* the gas-phase ion-pair formation e⁻ + Ru(dmae) → Ru⁻ + dmae⁺ (rearranged) + e⁻, dmae: 2-dimethylaminoethoxo: r²SCAN-D4//ωB97X-D3(BJ) (remark: not checked against measurements; a ground state's spin is unsure; an atom's spin-orbit lowering may be too small) thermochemical threshold at 0 K 7.45 eV
* β-Ga2O3 in C2/m, Zn atom occupying a Ga lattice site, charge 0, spin 1/2, on the Ga site with 4 O at a mean 1.84 Å, about Cs symmetry, nucleus: Ga with 6 O at 1.88 to 2.10 Å, 4.35 Å from the atom with the most spin, mean of 2 alike: PBEsol on HSE06 geometries Voronoi spin population of the atom 0.000 electrons
* the Σ3 (110)/(114)[1-10] asymmetric tilt grain boundary in CsCl-type RuAl: DFT (r2SCAN) largest interstitial void radius, measured to the nearest nucleus 2.09 Å
* amorphous gallium-zinc oxide (1:5 Ga:Zn), O atom (bonded to 4 Zn; 3.07 Å from the defect) at interstitial H (charge -1; as H on metal; nearest metals Zn at 1.7 Å, Zn at 1.8 Å, Zn at 2.6 Å, Zn at 3.3 Å and Zn at 3.3 Å): LAK on r²SCAN geometries (remark: such values missed their lab check; a learned potential made the glass; usually not the lowest form at this charge) ¹⁷O quadrupolar coupling constant C_Q 2.57 MHz
* polar orthorhombic HfO2 in Pca21, B atom occupying an O lattice site, at the 4a Wyckoff position with 3 Hf + 1 O neighbours, average distance 2.21 Å: r²SCAN with HSE06 band edges ZPL position for electron capture by a center of charge +4 3.16 eV, d_FC (electron capture, initial charge state +4) 1.67 eV, PL FWHM (300 K, electron capture, initial charge +4) 0.73 eV
* isolated iridium adatom on the (111) surface of copper subjected to 3% tensile biaxial strain: transition-state theory on PBEsol with r²SCAN+rVV10's prefactor (remark: not checked against measurements; functionals disagree on its spin) adatom hop rate per path along the easy diffusion direction at 25 °C 5.3e+10 s⁻¹
* amorphous gallium-zinc oxide (2:1 Ga:Zn), Zn atom (neighbours O at 1.95, 1.95, 1.99 and 2.03 Å; nearest metal Ga at 2.93 Å; 2.83 Å from the defect) at interstitial H (charge 0; as H on metal; nearest metals Zn at 1.8 Å, Zn at 1.9 Å, Zn at 2.8 Å, Zn at 3.1 Å and Ga at 3.3 Å): HSE06 on r²SCAN geometries (remark: a learned potential made the glass; this form is never the stable one in HSE06) N_s↑ − N_s↓ in the atom's PAW sphere -0.001 electrons, p-electron spin moment of the atom within its PAW sphere -0.001 electrons, on-site d spin population (PAW sphere) 0.001 electrons
* the gas-phase ion-pair formation e⁻ + BCl(NEt2) → BCl⁻ + NEt2⁺ (rearranged) + e⁻: r²SCAN-D4//ωB97X-D3(BJ) (remark: not checked against measurements) thermochemical threshold at 0 K 8.88 eV
* product complex of the gas-phase protolysis Rh(Me-amd)(CO)2 + HCOOH → Rh(HCOO)(CO)2 + HMe-amd, singlet; HMe-amd: N,N'-dimethylacetamidine, Me-amd: N,N'-dimethylacetamidinate: PBE0-D3(BJ)//ωB97X-D3(BJ) (remark: not checked against measurements) H − H(separated reactants) at 298 K -94.9 kJ/mol
* Cu_4 cluster on an h-BN monolayer, minimum-energy piled-up or vertical arrangement: r²SCAN+rVV10 shortest intracluster Cu–Cu distance 2.26 Å, min. distance to a surface nitrogen atom 2.03 Å, Q_Bader of the cluster 0.05 e, net Hirshfeld spin moment of the cluster 0.0 μ_B, binding energy of the cluster to the surface, relative to the free cluster in the same frozen geometry (positive if bound) 1.32 eV
* C54 TiSi2, a shortest, b intermediate, c longest: LAK (remark: not checked against measurements) total Fermi surface area, summed over both spins 25.4 Å⁻², average carrier speed at the Fermi level 7.27 ×10⁵ m/s, N(E_F) 0.343 states/(eV atom)
* Al3Cu2 in P-3m1, off-center C on the Cu site: RPBE (remark: not checked against measurements; may depend on the cell's size) defect formation energy relative to the lowest-energy C site at the Cu-rich limit where a native defect becomes spontaneous 0.00 eV, defect formation energy relative to the lowest-energy C site at the Al-rich limit where a native defect becomes spontaneous 0.00 eV, relative formation energy of C (most stable site = 0) at chemical potentials midway between the two limits 0.00 eV
* Si, N interstitial, energetically preferred configuration in each charge state: DFT (r2SCAN) lowest eigenvalue of the elastic dipole tensor in charge state 0 (positive for lattice expansion) -8.6 eV, second-largest principal component of the elastic dipole tensor for charge state 0 (positive if the defect expands the lattice) 4.0 eV, largest eigenvalue of the defect force-dipole tensor at charge 0 (positive when the defect expands the lattice) 12.8 eV
* an isolated pair of neutral S and I atoms, lowest electronic state found, head-on collision, by centre-of-mass energy: scalar-relativistic ωB97M-V (remark: not checked against measurements) r_min at 1 eV 1.854 Å, r_min at 3 eV 1.775 Å, r_min at 10 eV 1.616 Å, r_min at 30 eV 1.404 Å, r_min at 100 eV 1.114 Å, r_min at 300 eV 0.833 Å
* β-Si3N4(0001) with 6.0 OH and 6.0 NH per nm², reaction O-H* + RuCpEt(CO)2 → O-RuEt(CO)2* + CpH (RuCpEt(CO)2 = dicarbonyl(cyclopentadienyl)(ethyl)ruthenium), 1.50 nm² cell, gas at 10 Pa: transition-state theory on optB88-vdW//r²SCAN+rVV10 (remark: r2SCAN+rVV10 missed its lab check on sticking probabilities; the slab has a lower form; with estimated vibrations) log10 of the site-normalised net rate (s⁻¹) at 150 °C, parallel reactions not considered -10.6, log10 of the site-normalised net rate (s⁻¹) at 250 °C, parallel reactions not considered -8.5, log10 of the site-normalised net rate (s⁻¹) at 350 °C, parallel reactions not considered -7.2, log10 of the site-normalised net rate (s⁻¹) at 450 °C, parallel reactions not considered -6.3
* AlN:In (layered hexagonal, planarity enforced, 16.7% of cation sites, adjacent (0001) planes filled sequentially), no external stress, supercell composition Al40In8N48: r²SCAN+rVV10 average Bader charge per Al atom 2.51 e, average Bader charge per In atom 1.68 e, average Bader charge per N atom -2.38 e
* Si-Si scission by HF2⁻(aq) (Si model cluster: SiH2F-SiH3), associative attack at 1 molar etchant, with 3 more water molecules included explicitly: DLPNO-CCSD(T)/CBS//B3LYP-D4 plus ωB97M-V/SMD solvation (remark: this method missed its lab check; in ωB97M-V/SMD it lies below a neighboring minimum, so is no barrier from that side) ΔG(TS3) vs. separated reactants (Si–F formation, H transfer, 25 °C) 67.2 kJ/mol, Gibbs free energy change at 25 °C from the separated reactants to transition state 4 (in which 2 H transfers occur) 49.1 kJ/mol
* Al(CH3)2I on the (321) surface of molybdenum: optB88-vdW//rev-vdW-DF2 (remark: the same calculation in rev-vdW-DF2 missed its lab check; some starts fell apart, so it may be short-lived) adsorption energy E_ads (negative = bound) -3.02 eV, formation energy w.r.t. Al(s) + CH4(g) + HI(g) + H2(g) -2.95 eV
* OH on F-precovered Ir(111) (13.6 F/nm²), slab area 1.03 × 10⁻¹⁴ cm² per cell: rev-vdW-DF2 (remark: this method missed its lab check on clean surfaces) formation energy referenced to gas-phase H2O and H2 -0.22 eV, ΔΔE_ads vs. clean surface (positive = weaker binding) -0.42 eV
* aluminum- and cerium-doped Pca2_1 Hf0.5Zr0.5O2 with the two dopants on 12.5% and 6.25% of the cation sites respectively and 3.12% of the O sites vacant for charge compensation, at zero stress, single quasirandom Hf13Zr13Al4Ce2O62 supercell without domain walls, tensor axes: 1 long axis, 3 along P (P = 0 in fluorite): hybrid DFT (HSE06) (remark: not checked against measurements; the polar phase is strongly distorted) elastic modulus C44 58 GPa, elastic modulus C55 36 GPa, elastic modulus C66 77 GPa
* amorphous SiO2 slab with an areal density of 4.1 OH per nm², etch step (*O)2Si(OH)2 + H2O(g) → (*O)Si(OH)3 + *OH (H2O breaking the Si-O back bond), initial first coordination shell of one Si: four O neighbors at 1.60, 1.63, 1.64, 1.64 Å, in-plane cell area 1.45 nm²: ωB97M-V//r²SCAN+rVV10 (remark: r2SCAN+rVV10 missed its lab check on barriers; a higher saddle may lie on the way; one patch of a glass that a learned potential made; one site of one small amorphous model; the surface is metastable, as it has a lower form) activation barrier relative to the adsorbed state 1.34 eV, energy of the TS referenced to the separated reactants 0.76 eV
* As_Si in RhSi(011) (MnP type, Si termination, depth 4.2 Å), shortest axis b, longest axis c: BEEF-vdW on rescaled rev-vdW-DF2 geometries (remark: the same calculation in rev-vdW-DF2 missed its lab check on pure metals) substitution energy E_sub with AsH3 gas minus 3/2 H2 as the As reservoir and solid Si as the Si reservoir 0.04 eV
* gas-phase dissociation PdCp(allyl) → PdCp + allyl: r²SCAN-D4//ωB97X-D3(BJ) (remark: not checked against measurements; a structure keeps a stray imaginary mode) BDE at 0 K 3.10 eV
* gaseous Ti(NEt2)2, name: bis(diethylamido)titanium: ωB97M-V//ωB97X-D3(BJ) multiplicity of the most stable spin state 3